First-principles data

transition-state theory on rev-vdW-DF2//r²SCAN+rVV10 (no better than guessing on published processes) run on pristine Ru(0001) against a methylated amorphous SiO2 model of SiOCH bearing 2.8 Si-CH3 and 1.4 OH groups per nm², initial uptake of bis(ethylcyclopentadienyl)ruthenium after the inhibitor butanal (100 Pa; a layer with a one-molecule gap in each cell wherever it stays), precursor at 10 Pa (remark: this method missed its lab check on sticking probabilities; first steps on ideal surfaces, not a film's selectivity; one patch of a glass that a learned potential made; the limits are for a further step that takes 1 s or no time; the slab may have a lower form; this approach missed its lab check on selectivity; uptake on Ru(0001) may be too high; uptake on SiOCH may be too high) finished: lower bound on the uptake rate on Ru(0001) relative to that on SiOCH at 150 °C, as log10 = 19.0, upper bound for the uptake rate on Ru(0001) relative to that on SiOCH, as log10, at 150 °C = 22.0